crystal	symmetry	case	method	remark	ΔE<sub>f</sub> [eV]
RuNiAl<sub>2</sub>	P4/mmm	neutral Ru vacancy defect, in-plane strain: -3% biaxial, plane: (001), cell size: 32 atoms, μ<sub>i</sub> = μ<sub>i</sub>(pure element)	SevenNet-0 (machine-learned potential)	-	0.97
In<sub>2</sub>Al<sub>2</sub>N<sub>3</sub>P	Cm	neutral Al-on-P antisite, 32-atom supercell, referenced to the pure elements	r2SCAN	-	4.54
KH<sub>2</sub>PO<sub>3</sub>S	Cm	neutral O vacancy defect (next to 1 H), 32-atom supercell, referenced to the pure elements	r2SCAN	-	3.64
Zr<sub>5</sub>CN<sub>4</sub>	C2/m	neutral N vacancy defect (site 2 of 2), 30-atom supercell, referenced to the pure elements	SevenNet-0 (machine-learned potential)	-	3.23
C11b WSi<sub>2</sub>	-	neutral H at an interstitial site, 27-atom host supercell, W-rich regime	PBEsol	-	1.45
Ge<sub>3</sub>C	P6<sub>3</sub>mc	neutral Cu at an interstitial site, 32-atom host supercell, Ge-rich regime	PBEsol	-	1.79
alpha-Ga<sub>2</sub>O<sub>3</sub>	R-3c	neutral Li at an interstitial site, 40-atom host supercell, Ga-rich regime	LAK	doubtful: it includes the strain energy of another functional's geometry	2.06
W<sub>2</sub>Mo<sub>2</sub>S<sub>5</sub>Se<sub>3</sub>	P3m1	neutral S vacancy defect (site 4 of 5), 36-atom supercell, referenced to the pure elements	LDA	doubtful: it includes the strain energy of another functional's geometry	3.69